| compound | symmetry | case | functional | remark | result |
|---|---|---|---|---|---|
| Zr2Pd2InP | I-42d | - | DFT-r2SCAN | - | 50th-percentile optical transition energy 2.684 eV |
| Li$_{2}$TaBiO$_{6}$ | R3, No. 146 | applied [0001]–[11$\bar{2}$0] shear of +1.5% | DFT-r2SCAN | - | 50th-percentile optical transition energy 6.286 eV; elastic strain energy 0.802 meV atom⁻¹; shear stress component 1.535 GPa |
| GeHfO3 | P4mm | - | DFT-PBEsol | doubtful: two programs disagree under PBEsol | 50th-percentile optical transition energy 6.128 eV |
| Al$_{4}$CO$_{4}$ | Cmc2$_{1}$, No. 36 | -1% axial strain in the [100] direction | v2-sregTM | - | 50th-percentile optical transition energy 9.131 eV |